(110)-oriented InZnRhZr surface (F-43m), 6.9 Å film by DFT (r2SCAN) => mean distance to the nearest neighbour 2.685 Å, distance between the film's outermost nuclei 5.362 Å, shortest distance between two atoms 2.593 Å
Pt3Ta2S2Se8 (C2/m), freestanding sheet, 2 layers by r2SCAN+D3(BJ) => mean distance to the nearest neighbour 2.484 Å, height between the outermost atoms 9.289 Å, mean spacing of the layers 5.749 Å
Ni2Se3 (R-3c), (10-11) surface, 7.5 Å film by DFT (r2SCAN) => mean distance to the nearest neighbour 2.286 Å, distance between the film's outermost nuclei 6.444 Å, shortest distance between two atoms 2.252 Å
Ga6Te3SeS2 (Cm), freestanding sheet, 1 layer by r2SCAN+D3(BJ) => mean distance to the nearest neighbour 2.451 Å, height between the outermost atoms 5.364 Å, lattice constant a 3.878 Å, lattice constant b 22.46 Å
(100)-oriented Ga3V surface (I4/mmm), 9.2 Å film by DFT (r2SCAN) => mean distance to the nearest neighbour 2.616 Å, distance between the film's outermost nuclei 7.613 Å, shortest distance between two atoms 2.511 Å
(001)-oriented ScGe3 surface (Cmcm), 9.5 Å film by DFT (r2SCAN) => mean distance to the nearest neighbour 2.582 Å, distance between the film's outermost nuclei 7.930 Å, shortest distance between two atoms 2.457 Å
(100)-oriented ordered Ga0.6Al0.4Sb surface (C2), 14.5 Å film by DFT (PBEsol) => mean distance to the nearest neighbour 2.668 Å, distance between the film's outermost nuclei 13.37 Å, shortest distance between two atoms 2.618 Å
Ta2C (P-31m), (10-11) surface, 10.1 Å film by DFT (r2SCAN) => mean distance to the nearest neighbour 2.119 Å, distance between the film's outermost nuclei 9.147 Å, shortest distance between two atoms 2.028 Å
(101)-oriented InCa4Sb surface (P4/mmm), 17.2 Å film by DFT (r2SCAN) => mean distance to the nearest neighbour 3.220 Å, distance between the film's outermost nuclei 15.15 Å, shortest distance between two atoms 3.135 Å
(100)-oriented CuPtMg4 surface (I422), 9.6 Å film by DFT (r2SCAN) => mean distance to the nearest neighbour 2.638 Å, distance between the film's outermost nuclei 8.375 Å, shortest distance between two atoms 2.610 Å
(001)-oriented InLiSi2O6 pyroxene surface, 10.1 Å film by DFT (r2SCAN) => mean distance to the nearest neighbour 1.680 Å, distance between the film's outermost nuclei 9.242 Å, shortest distance between two atoms 1.559 Å
Zn2WO4 (C2/c), (001) surface, 4.3 Å film by DFT (r2SCAN) => mean distance to the nearest neighbour 1.876 Å, distance between the film's outermost nuclei 2.960 Å, shortest distance between two atoms 1.753 Å
CuWTi, (100) slab, about 8 Å thick (on the ordered crystal's own axes), with Ag for the outermost Cu by DFT (PBEsol) => mean distance to the nearest neighbour 2.622 Å, height between the outermost atoms 6.798 Å, distance from a replaced site to the nearest atom of the rest of the film 2.680 Å
(10-10)-oriented Ga3FeMg2 surface (P63/mmc), 13.5 Å film by DFT (PBEsol) => mean distance to the nearest neighbour 2.614 Å, distance between the film's outermost nuclei 12.17 Å, shortest distance between two atoms 2.500 Å
(100)-oriented Cr2GdSi2 surface (I4/mmm), 3.8 Å film by DFT (PBEsol) => mean distance to the nearest neighbour 2.466 Å, distance between the film's outermost nuclei 2.352 Å, shortest distance between two atoms 2.320 Å
Ag2Nb3Se6Te (Amm2), (010) surface, 5.1 Å film by DFT (r2SCAN) => mean distance to the nearest neighbour 2.542 Å, distance between the film's outermost nuclei 3.917 Å, shortest distance between two atoms 2.426 Å